First-principles data

Task: estimate the DFT-LDA result for IrPd2Ge4 (P-1).
Answer: density of states within about 0.2 eV of the Fermi energy 0.332 states/eV per atom

Q: What does WC give for TiZn7 (Fm-3m)?
A: The density of states within about 0.2 eV of the Fermi energy is 0.687 states/eV per atom.

Task: estimate the SCAN+rVV10 result for Nb5Ru (P4/mmm) ((001) plane strained biaxially by -1%).
Answer: density of states within about 0.2 eV of the Fermi energy 0.716 states/eV per atom

Q: What does rMS-RPBEl give for Hf3SSe2Te3 (P3m1)?
A: The density of states within about 0.2 eV of the Fermi energy is 0.192 states/eV per atom.

Task: estimate the r²SCAN+D3(BJ) result for Nb2SiSe2 (R-3m).
Answer: density of states within about 0.2 eV of the Fermi energy 0.412 states/eV per atom

Task: estimate the DFT (PBEsol) result for Ga3Al2PSb4 (R3m) (uniaxial [11-20] strain of -2.4%).
Answer: density of states within about 0.2 eV of the Fermi energy 0.028 states/eV per atom, E_strained − E_unstrained 4.068 meV per atom and uniaxial normal stress (compression negative) -2.012 GPa

Q: What does r2SCAN meta-GGA give for Sc3CuO (Cmcm) (at 4.5 GPa)?
A: The density of states within about 0.2 eV of the Fermi energy is 0.812 states/eV per atom.

Task: estimate the WC result for VAg2 (Immm) (remark: not the ground state; doubtful).
Answer: density of states within about 0.2 eV of the Fermi energy 1.139 states/eV per atom and Fermi velocity averaged over the Fermi surface 1.991 10⁵ m/s

Q: What does r2SCAN meta-GGA give for Ti2SiGe (Pmc21)?
A: The density of states within about 0.2 eV of the Fermi energy is 0.275 states/eV per atom.

Task: estimate the DFT-LDA result for Ge3SiC (Ima2).
Answer: density of states within about 0.2 eV of the Fermi energy 0.093 states/eV per atom

Task: estimate the DFT (PBEsol) result for LaBi (P4/mmm) (at 3 GPa).
Answer: density of states within about 0.2 eV of the Fermi energy 0.478 states/eV per atom

Q: What does WC give for hexagonal C40 TiSi2 (at 3 GPa)?
A: The density of states within about 0.2 eV of the Fermi energy is 0.392 states/eV per atom.

Task: estimate the r2SCAN meta-GGA result for Zr3In2Ga (P4/mmm) (-1.5% uniaxial strain along [100]).
Answer: density of states within about 0.2 eV of the Fermi energy 0.618 states/eV per atom, E_strained − E_unstrained 2.336 meV per atom and uniaxial normal stress (compression negative) -2.252 GPa

Task: estimate the HSE06 hybrid DFT result for TiNb2In (P42/mmc).
Answer: density of states within about 0.2 eV of the Fermi energy 0.939 states/eV per atom

Q: What does HSE06 hybrid DFT give for NiTi austenite?
A: The density of states within about 0.2 eV of the Fermi energy is 0.708 states/eV per atom and the Fermi velocity averaged over the Fermi surface is 5.737 10⁵ m/s.

Q: What does DFT (PBEsol) give for Ag7Cu (Fmmm)?
A: The density of states within about 0.2 eV of the Fermi energy is 0.274 states/eV per atom, the G_VRH is 32.54 GPa, the E_Hill is 89.71 GPa, the VRH Poisson's ratio is 0.379, the longitudinal acoustic velocity (polycrystalline average) is 3.965 km/s and the polycrystalline shear wave velocity is 1.753 km/s.

Task: estimate the r²SCAN+rVV10 result for A15 V3Co (uniaxial [001] strain of -1%).
Answer: density of states within about 0.2 eV of the Fermi energy 0.637 states/eV per atom, E_strained − E_unstrained 1.572 meV per atom and uniaxial normal stress (compression negative) -4.094 GPa

Q: What does TPSS give for WRh4Al3 (I4/mmm)?
A: The density of states within about 0.2 eV of the Fermi energy is 0.886 states/eV per atom.

Task: estimate the WC result for Ta3Cr5 (Cmmm) (+3% uniaxial strain along [010]).
Answer: density of states within about 0.2 eV of the Fermi energy 0.693 states/eV per atom

Q: What does DFT (PBEsol) give for MgZr2Mo (P4/mmm) (uniaxial [001] strain of +0.75%)?
A: The density of states within about 0.2 eV of the Fermi energy is 0.954 states/eV per atom, the Fermi velocity averaged over the Fermi surface is 3.233 10⁵ m/s, the E_strained − E_unstrained is 0.206 meV per atom and the uniaxial normal stress (compression negative) is 0.372 GPa.

Task: estimate the r²SCAN+rVV10 result for Pt5PbP (P4/mmm).
Answer: density of states within about 0.2 eV of the Fermi energy 0.330 states/eV per atom

Task: estimate the r²SCAN+SOC result for ZrHf4Co (P4/mmm) (uniaxial [001] strain of -1.2%).
Answer: density of states within about 0.2 eV of the Fermi energy 1.043 states/eV per atom

Task: estimate the rev-vdW-DF2 result for TaS2 (R-3m) (uniaxially strained by +2% along [0001], zero transverse strain).
Answer: density of states within about 0.2 eV of the Fermi energy 0.502 states/eV per atom, E_strained − E_unstrained 0.941 meV per atom and uniaxial normal stress (compression negative) 0.892 GPa

Q: What does PBEsol+SOC give for MnFeCoPd (I-4m2) (remark: not the ground state)?
A: The density of states within about 0.2 eV of the Fermi energy is 1.463 states/eV per atom, the largest local magnetic moment (spin contribution) is 2.190 Bohr magnetons and the largest absolute orbital contribution to an atom's magnetic moment is 0.053 Bohr magnetons.

Q: What does DFT (PBEsol) give for Hf2N (I41/amd) (uniaxially strained by +2.4% along [110], zero transverse strain)?
A: The density of states within about 0.2 eV of the Fermi energy is 0.437 states/eV per atom, the E_strained − E_unstrained is 8.464 meV per atom and the uniaxial normal stress (compression negative) is 7.357 GPa.

Q: What does DFT (PBEsol) give for WRu2Co (Pmm2)?
A: The density of states within about 0.2 eV of the Fermi energy is 0.820 states/eV per atom.

Task: estimate the r2SCAN meta-GGA result for Sn2O (P42/mnm).
Answer: density of states within about 0.2 eV of the Fermi energy 0.410 states/eV per atom

Q: What does DFT (PBEsol) give for Ir3Co4 (Immm) (at 3 GPa)?
A: The density of states within about 0.2 eV of the Fermi energy is 1.292 states/eV per atom, the DOS spin polarization near EF is -6.77 % and the largest local magnetic moment (spin contribution) is 1.060 Bohr magnetons.

Task: estimate the DFT-LDA result for NiAu (R-3m) (at the lattice parameters of PtAu).
Answer: density of states within about 0.2 eV of the Fermi energy 1.556 states/eV per atom, Fermi velocity averaged over the Fermi surface 2.497 10⁵ m/s, DOS spin polarization near EF -71.22 % and largest local magnetic moment (spin contribution) 0.539 Bohr magnetons

Task: estimate the r2SCAN meta-GGA result for HfFeIr2Co2Al2 (P-4m2).
Answer: density of states within about 0.2 eV of the Fermi energy 0.186 states/eV per atom, DOS spin polarization near EF 99.91 % and largest local magnetic moment (spin contribution) 3.163 Bohr magnetons

Q: What does DFT (PBEsol) give for Ru2CoSn (F-43m) (on the lattice of Fe2CoSn)?
A: The density of states within about 0.2 eV of the Fermi energy is 1.425 states/eV per atom, the Fermi velocity averaged over the Fermi surface is 1.871 10⁵ m/s and the largest local magnetic moment (spin contribution) is 1.230 Bohr magnetons.

Task: estimate the HSE06 hybrid DFT result for TaTiCo3Cu (R3m) (uniaxial [0001] strain of +1.6%).
Answer: density of states within about 0.2 eV of the Fermi energy 0.608 states/eV per atom, E_strained − E_unstrained 3.125 meV per atom and uniaxial normal stress (compression negative) 4.813 GPa